First-principles data

cubic PTO [Pm-3m, no. 221], relaxed from Pmmm / MACE-MPA-0 (machine-learned potential) / energy relative to the Pm-3m phase 0.00 meV per atom
anti-ThCr2Si2-type Er2BiO2, at 12 GPa / rSCAN (remark: doubtful) / DOS near EF (about ±0.2 eV) 1.996 states/eV per atom